{"compound": "GeSnC", "space_group": "Imma", "method": "HSE", "remark": "doubtful: the cells may differ in a second way, such as a distortion that only some of them made, so their differences needn't come from the stated change", "density of states within about 0.4 eV of the Fermi level [states/eV per atom]": 0.211}
{"compound": "HfZrCo₂Pt₂Zn₂", "space_group": "P4̄m2", "method": "SevenNet-l3i5 (machine-learned potential)", "bulk modulus [GPa]": 155}